DFT results

r2SCAN on r2SCAN+rVV10 geometries run on pristine surface of amorphous Al2O3, reacted H2O (split into OH (on Al) and H (on O)), surface concentration Γ = 0.90 nm⁻² (remark: one small patch, and a learned potential made the glass; other products may be lower) finished: ΔE_vac (adsorbate-covered minus adsorbate-free surface) = -0.22 eV
r2SCAN on r2SCAN+rVV10 geometries run on adsorbate-free Si(100) with buckled Si-Si dimers in a p(2×2) arrangement, intact adsorbed H2O2, surface concentration Γ = 0.85 nm⁻² (remark: at best metastable, as a reacted form is lower) finished: ΔE_vac (adsorbate-covered minus adsorbate-free surface) = -0.14 eV
r2SCAN on r2SCAN+rVV10 geometries run on (101) face of alpha-cristobalite SiO2 carrying 4.9 hydroxyls per square nanometre as single silanols, reacted N,N'-dimethylacetamidine (turned into C4H11N2 (with H from the slab, with no bond to the surface)), surface concentration Γ = 0.61 nm⁻² (remark: other products may be lower) finished: ΔE_vac (adsorbate-covered minus adsorbate-free surface) = -0.83 eV
r2SCAN on r2SCAN+rVV10 geometries run on amorphous HfO2 surface at a coverage of 6.7 OH per nm², reacted HBr (split into Br (with no bond to the surface) and H (on O)), surface concentration Γ = 0.84 nm⁻² (remark: one small patch, and a learned potential made the glass; other products may be lower) finished: ΔE_vac (adsorbate-covered minus adsorbate-free surface) = 0.91 eV
r2SCAN on r2SCAN+rVV10 geometries run on bare amorphous InGaZnO4, intact adsorbed SiH2Cl2, coverage 0.86 per nm² (remark: one small patch, and a learned potential made the glass; at best metastable, as a reacted form is lower) finished: ΔE_vac (adsorbate-covered minus adsorbate-free surface) = -0.80 eV
r2SCAN on r2SCAN+rVV10 geometries run on bare MgO (100) substrate, intact adsorbed N2H4, surface concentration Γ = 0.71 nm⁻² finished: ΔE_vac (adsorbate-covered minus adsorbate-free surface) = -0.69 eV
r2SCAN on r2SCAN+rVV10 geometries run on hydroxylated cubic bixbyite In2O3(111) (3.4 bridging OH/nm²), adsorbed product of the step O-H* + HfCl4 → O-HfCl3* + HCl, surface concentration Γ = 0.56 nm⁻² (remark: the product may have lower forms) finished: ΔE_vac (adsorbate-covered minus adsorbate-free surface) = 1.24 eV
r2SCAN on r2SCAN+rVV10 geometries run on bare AlN (10-10) substrate, reacted SiHMe3 (split into C2H7Si (on Al and N) and CH3 (on Al)), surface concentration Γ = 1.08 nm⁻² (remark: other products may be lower) finished: ΔE_vac (adsorbate-covered minus adsorbate-free surface) = -0.30 eV
r2SCAN on r2SCAN+rVV10 geometries run on β-Si3N4(0001) slab terminated by 6.0 NH2 and 6.0 NH per square nanometer of surface, intact adsorbed AlMe2Cl, surface concentration Γ = 0.67 nm⁻² finished: ΔE_vac (adsorbate-covered minus adsorbate-free surface) = 1.14 eV